Computed values

Compound, Symmetry, Case, Functional, Remark, Overall reaction energy per removed atom [eV]
fluorinated β-Ga₂O₃(010) with 11.6×10¹⁴ F/cm², -, "reaction Ga* + 3 F* + SiI4(g) → Ga vacancy + GaF2I(g) + SiFI3(g) at a top Ga atom (originally bonded to 3 F and 2 O), 1.37 nm² surface cell", HSE06-D3(BJ)//r2SCAN+rVV10, "r2SCAN+rVV10 missed its lab check on which materials etch; the surface is metastable, as it has a lower form", 3.26
NiCl₂ (101̄4), -, "reaction Ni* + 2 Cl* + 2 HCOOH(g) → Ni vacancy + Ni(HCOO)2(g) + 2 HCl(g) at a top Ni atom (originally bonded to 5 Cl), 1.44 nm² surface cell", rev-vdW-DF2//r2SCAN+rVV10, r2SCAN+rVV10 missed its lab check on which materials etch; another spin state is close in energy, 3.42
fluorinated (1̄11) surface of monoclinic ZrO₂ with 18.0 F atoms per nm², -, "reaction Zr* + 4 F* + 3 Hacac(g) → Zr vacancy + ZrF(acac)3(g) + 3 HF(g) at a top Zr atom (originally bonded to already come out onto the surface, 6.4 Å from its site, and has 6 F), on a reconstructed surface, cell area 1.33 nm²", r2SCAN+rVV10, "this method missed its lab check on which materials etch; the surface has many rebuilt forms, and lower ones may exist; the surface is metastable, as it has a lower form", 2.33
SnF₄ (001), -, "reaction Sn* + 4 F* + 2 PMe3(g) → Sn vacancy + SnF4(PMe3)2(g) at a top Sn atom (originally bonded to 6 F), 1.65 nm² surface cell", r2SCAN+rVV10, not checked against measurements, 1.80
amorphous HfF4, -, "reaction Hf* + 4 F* + 2 NH3(g) → Hf vacancy + HfF4(NH3)2(g) at a top Hf atom (originally bonded to 6 F), 1.39 nm² cell", rev-vdW-DF2//r2SCAN+rVV10, not checked against measurements; one site of one small amorphous model, 0.45
periodic bulk crystal of Al₂O₃, R-3c, etch reaction 1/2 Al2O3(s) + 3 Hhfac(g) → Al(hfac)3(g) + 1.5 H2O(g), RPBE//r2SCAN+rVV10, only r2SCAN+rVV10 has a lab check's verdict, -0.61
clean (110) facet of rutile-structured TiO₂, -, "reaction Ti* + 4 HCOOH(g) → Ti vacancy holding 4 H + Ti(HCOO)4(g) at a top Ti atom (originally bonded to 5 O), 1.15 nm² surface cell", r2SCAN+rVV10, this method missed its lab check on which materials etch; sensitive to the slab's thickness, -1.14
bulk HfF4, C2/c, etch reaction HfF4(s) + 4 HCl(g) → HfCl4(g) + 4 HF(g), rev-vdW-DF2//r2SCAN+rVV10, only r2SCAN+rVV10 has a lab check's verdict, 2.81
bulk Ru crystal, P63/mmc, etch reaction Ru(s) + 2 HCl(g) + CO(g) → RuCl2(CO)(g) + H2(g), RPBE//r2SCAN+rVV10, only r2SCAN+rVV10 has a lab check's verdict; another spin state is close in energy, 0.94
bulk AlF3, R-3c, etch reaction AlF3(s) + CH4(g) → AlF2(CH3)(g) + HF(g), RPBE//r2SCAN+rVV10, only r2SCAN+rVV10 has a lab check's verdict, 3.44
Cl-terminated m-HfO₂(1̄11) (9.2 Cl nm⁻²), -, "reaction Hf* + 4 Cl* + 4 HCOOH(g) → Hf vacancy + Hf(HCOO)4(g) + 4 HCl(g) at a top Hf atom (originally bonded to 4 O and 3 Cl), 1.31 nm² surface cell", r2SCAN+rVV10, this method missed its lab check on which materials etch; includes the strain of a crowded layer; may include a rearrangement of the surface, 1.34
YF₃ (010), -, "reaction Y* + 3 F* + H2(g) → Y vacancy + YHF2(g) + HF(g) at a top Y atom (originally bonded to 8 F), 1.66 nm² surface cell", r2SCAN+rVV10, this method missed its lab check on which materials etch, 8.97
bulk CuCl2, C2/m, etch reaction CuCl2(s) + Hhfac(g) → CuCl(hfac)(g) + HCl(g), HSE06-D3(BJ)//r2SCAN+rVV10, only r2SCAN+rVV10 has a lab check's verdict, 1.76
periodic bulk crystal of LaF₃, P-3c1, etch reaction LaF3(s) + 2 HCl(g) → LaFCl2(g) + 2 HF(g), HSE06-D3(BJ)//r2SCAN+rVV10, only r2SCAN+rVV10 has a lab check's verdict, 4.33
β-ZrF4(100) with one added ZrF4 unit, -, "reaction Zr* + 4 F* + Hhfac(g) → ZrF3(hfac)(g) + HF(g) at the added Zr atom (originally bonded to 6 F), 1.54 nm² cell", rev-vdW-DF2//r2SCAN+rVV10, r2SCAN+rVV10 missed its lab check on which materials etch, 1.36
fluorinated wurtzite ZnO (101̄0) surface with an F coverage of 11.9 nm⁻², -, "reaction Zn* + 2 F* + CF3COOH(g) → Zn vacancy + ZnF(CF3COO)(g) + HF(g) at a top Zn atom (originally bonded to 4 F and 1 O), 1.34 nm² surface cell", rev-vdW-DF2//r2SCAN+rVV10, "r2SCAN+rVV10 missed its lab check on which materials etch; the surface is metastable, as it has a lower form", 2.17
periodic bulk crystal of InF₃, R-3c, etch reaction InF3(s) + 2 PMe3(g) → InF3(PMe3)2(g), rev-vdW-DF2//r2SCAN+rVV10, only r2SCAN+rVV10 has a lab check's verdict, 0.40
periodic bulk crystal of CoCl₂, R-3m, etch reaction CoCl2(s) + 2 THF(g) → CoCl2(THF)2(g), ωB97M-V//r2SCAN+rVV10, only r2SCAN+rVV10 has a lab check's verdict, 0.28
δ-ZnCl2(100), -, "reaction Zn* + 2 Cl* + H(Me2amd)(g) → Zn vacancy + ZnCl(Me2amd)(g) + HCl(g) (Me2amd = N,N'-dimethylacetamidinate) at a top Zn atom (originally bonded to 4 Cl), 1.82 nm² cell", RPBE//r2SCAN+rVV10, r2SCAN+rVV10 missed its lab check on which materials etch, 1.80
periodic bulk crystal of LaCl₃, P63/m, etch reaction LaCl3(s) + 3 H2(g) → LaH3(g) + 3 HCl(g), rev-vdW-DF2//r2SCAN+rVV10, only r2SCAN+rVV10 has a lab check's verdict, 10.51
fluorine-terminated bixbyite-type Y₂O₃(111) with a F surface density of 3.1 nm⁻², -, "reaction Y* + 3 F* + 2 Al(CH3)3(g) → Y vacancy + YF(CH3)2(g) + 2 AlF(CH3)2(g) at a top Y atom (originally bonded to 3 O and 3 F), 1.94 nm² surface cell", RPBE//r2SCAN+rVV10, r2SCAN+rVV10 missed its lab check on which materials etch, 7.31
periodic bulk crystal of GaF₃, R-3c, etch reaction GaF3(s) + 3 HNMe2(g) → Ga(NMe2)3(g) + 3 HF(g), ωB97M-V//r2SCAN+rVV10, only r2SCAN+rVV10 has a lab check's verdict, 4.17
periodic bulk crystal of MgCl₂, R-3m, etch reaction MgCl2(s) + en(g) → MgCl2(en)(g) (en = ethylenediamine), r2SCAN+rVV10, -, 0.39
clean CoO(100) slab, -, "reaction Co* + 2 Hhfac(g) → Co vacancy holding 2 H + Co(hfac)2(g) at a top Co atom (originally bonded to 5 O), 1.42 nm² surface cell", r2SCAN+rVV10, this method missed its lab check on which materials etch; a structure isn't fully relaxed; another spin state is close in energy, -0.76